Computed values

ZnNi9Sb2 (I4/mmm, No. 139) (I4/mmm-ordered, unlike-pair fraction 56%) was studied in GGA-PBEsol, where its density of electronic states g(E) within roughly 0.4 eV on either side of the Fermi level equals 0.835 states/eV per atom and its ΔE vs. P4/mmm order equals -5.578 meV per atom. Within GGA-PBEsol, Nb2Y5O12 (C2/m, No. 12) is found to have a density of electronic states g(E) within roughly 0.4 eV on either side of the Fermi level of 0.076 states/eV per atom.